Compound, Space group, Functional, ⟨q_Bader⟩(Sr) [e], ⟨q_Bader⟩(Te) [e], ⟨q_Bader⟩(S) [e]
SrTeS3, Pnma, r2SCAN+rVV10, 1.60, 1.17, -0.93